First-principles data

Formula & Symmetry & Method & Result \\
\hline
YCu2As2O4Se2 & C2/m & DFT-r2SCAN & average QTAIM charge of Y 2.33 e; average QTAIM charge of Cu 0.45 e; average QTAIM charge of As 1.60 e; average QTAIM charge of O -1.30 e; average QTAIM charge of Se -0.62 e \\
AuCrSe4 & P2/m & DFT-r2SCAN & elastic stiffness constant C44 33.2 GPa; elastic stiffness constant C55 27.7 GPa; elastic stiffness constant C66 33.1 GPa; elastic stiffness constant C15 3.5 GPa; elastic stiffness constant C25 -17.8 GPa; elastic stiffness constant C35 -5.8 GPa \\
tetragonal C12H12BBrCdN8 & P4/n, no. 85 & r²SCAN+rVV10 & elastic stiffness constant C11 66.0 GPa; elastic stiffness constant C12 13.9 GPa; elastic stiffness constant C13 19.4 GPa; elastic stiffness constant C33 20.0 GPa; elastic stiffness constant C44 11.5 GPa; elastic stiffness constant C66 7.9 GPa \\
tetragonal Zr2MnIr2CuAl2 & P-4m2, no. 115 & DFT-r2SCAN & E_form -0.7 eV per atom \\
tetragonal Rb4OBr2 & I4/mmm, no. 139 & r²SCAN+rVV10 & mean Rb Bader volume 29.2 Å³; mean O Bader volume 19.3 Å³; mean Br Bader volume 49.8 Å³ \\
Zr5Ga2Bi2 & Cmce & DFT-r2SCAN & PDOS(EF) of zirconium 4d orbitals per eV per atom of Zr 1.08; PDOS(EF) of gallium 4s orbitals per eV per atom of Ga 0.008; PDOS(EF) of gallium 4p orbitals per eV per atom of Ga 0.11; PDOS(EF) of bismuth 6s orbitals per eV per atom of Bi 0.013; PDOS(EF) of bismuth 6p orbitals per eV per atom of Bi 0.14 \\
orthorhombic CsGaCrF6 & Imma, no. 74 & r²SCAN+U & magnitude of the Ga quadrupole coupling constant 21.9 MHz; highest Ga NQR frequency 11.0 MHz; principal component of the electric field gradient at the chromium site 9.87 ×10²¹ V/m²; η of the EFG at Cr 0.07; magnitude of the Cr quadrupole coupling constant 35.8 MHz; highest Cr NQR frequency 17.9 MHz \\
monoclinic C5H11MnNO6 & Cc, no. 9 & r²SCAN+U+rVV10 & magnitude of the Mn quadrupole coupling constant 5.14 MHz; highest Mn NQR frequency 1.36 MHz \\
Sc4In2O9 & P-3c1 & GW (G0W0@r²SCAN) & calculated energy band gap 5.8 eV \\
langbeinite-type Tl2Mg2Mo3O12 & - & DFT-r2SCAN & 6s orbital population per Tl atom (occupied states) 1.9; occupied Tl 6s band center relative to the valence band maximum -2.63 eV; 6p orbital population per Tl atom (occupied states) 0.4; occupied Tl 6p band center relative to the valence band maximum -2.17 eV; 4d orbital population per Mo atom (occupied states) 3.4; occupied Mo 4d band center relative to the valence band maximum -3.48 eV \\
monoclinic RbCr3Te5 & C2/m, no. 12 & r²SCAN+rVV10 & magnitude of ms(Cr) with SOC 3.16 Bohr magnetons; net spin moment with SOC 3.02 μB per formula unit \\
monoclinic Mg2Pt4Zn3 & C2/m, no. 12 & DFT-r2SCAN & principal component of the electric field gradient at the magnesium site 1.38 ×10²¹ V/m²; η of the EFG at Mg 0.44; magnitude of the Mg quadrupole coupling constant 6.63 MHz; highest Mg NQR frequency 1.92 MHz \\
trigonal Mg3Ni9C2P & P-3m1, no. 164 & DFT-r2SCAN & shortest Ni–C distance 1.84 Å; shortest Ni–P distance 2.20 Å; shortest Mg–Ni distance 2.59 Å \\
orthorhombic Sr2CaGa4 & Immm, no. 71 & DFT-r2SCAN & position of the reflectivity dip 460 nm; reflectance at the dip minimum 41 % \\
monoclinic AgAuSn2Te4 & P2/m, no. 10 & DFT-HSE06 & calculated band gap with SOC 0.00 eV \\
orthorhombic ZrTa2Ru & Immm, no. 71 & DFT-r2SCAN & maximum ρλ over the transport axes 21.5 ×10⁻¹⁶ Ω m² \\
tetragonal SrPt2O4 & I4_1/a, no. 88 & DFT-r2SCAN & density of states at the Fermi level with spin-orbit coupling 0.45 per eV per atom \\
monoclinic CoPtSe4 & C2/m, no. 12 & r²SCAN+rVV10 & Re εr at 633 nm wavelength 6.8; ε2 at 633 nm 18 \\
tetragonal KAlF4 (potassium tetrafluoroaluminate) & P4/mmm, no. 123 & DFT-r2SCAN & 3p orbital population per K atom (occupied states) 6.0; occupied K 3p band center relative to the valence band maximum -9.70 eV; 3p orbital population per Al atom (occupied states) 0.5; occupied Al 3p band center relative to the valence band maximum -3.52 eV; 2p orbital population per F atom (occupied states) 5.7; occupied F 2p band center relative to the valence band maximum -1.70 eV \\
cubic Cs2LiYbI6 & Fm-3m, no. 225 & r²SCAN+rVV10 & E_form -1.6 eV per atom \\
monoclinic La2CuSn3 & Cm, no. 8 & DFT-r2SCAN & maximum ρλ over the transport axes 42.2 ×10⁻¹⁶ Ω m²; charge-current spin polarization Pj 8 % \\
monoclinic Cu3Au4Ga2 & C2/m, no. 12 & DFT-r2SCAN & V/N 15 Å^3/atom \\
La2Zn7Ga & P-4m2 & DFT-r2SCAN & color coordinate L* 79; CIE a* 0.00; CIELAB b* (+ yellow, − blue) 0.00; C*ab 0.00 \\
tetragonal TaNb5Pt2 & P-4m2, no. 115 & DFT-r2SCAN & color coordinate L* 85; CIE a* -1; CIELAB b* (+ yellow, − blue) -2; C*ab 2 \\